Computed values

DFT (r2SCAN) gives Sn at the Σ11 (113)[1-10] STGB in bcc Mo (solute concentration at the boundary of 1 atom/0.99 nm²) (remark: this method missed its lab check) a solute segregation energy to the lowest-energy site from a substitutional site in bulk Mo (negative if bound) of -1.29 eV. DFT (r2SCAN) gives Co at the coincidence interface of Mo(110) with Si-terminated 3C-SiC(111) (most stable interstitial site, one solute atom per 0.84 nm², matched at 6:5 surface cells, rotated by 19.5°, SiC strained by 2.3% and 0.2%) (remark: not checked against measurements; an idealized interface, with no sites tried inside the SiC) a segregation energy relative to a substitutional site in bulk Mo (negative = favorable segregation) of -0.08 eV. DFT (r2SCAN) gives Bi at the coincidence interface of Mo(001) with TiN(001) (one solute atom per 0.79 nm², matched at 8:9 surface cells, rotated by 45°, TiN strained by -0.7% and -0.7%) (remark: not checked against measurements; an idealized interface, with no sites tried inside the TiN) a solute segregation energy to the lowest-energy site from a substitutional site in bulk Mo (negative if bound) of -2.11 eV. DFT (r2SCAN) predicts that palladium segregated at the Mo(110)∥Ru(0001) coincidence interface (on the Mo site 1.2 Å from the interface, 1 solute atom per 1.05 nm², 15:16 surface cell match, 24.7° rotation, Ru strained by 3% and 0.9%) (remark: not checked against measurements; an idealized interface, with no sites tried inside the Ru) has a segregation energy relative to a substitutional site in bulk Mo (negative = favorable segregation) of -0.48 eV.